* alpha-aluminum(III) oxide in #167, Cu_Al defect, charge -2, atom: Al with 6 O at 1.86 to 1.96 Å, 3.0 Å from the defect: r2SCAN ΔSCF (remark: such values missed their lab check, which had only other elements) EB(Al 2p) − EB(Al 2p, perfect crystal) -1.28 eV, Al 2p initial-state CLS vs. defect-free bulk -1.30 eV, core-hole screening component of the aluminum 2p XPS chemical shift vs. the defect-free crystal 0.02 eV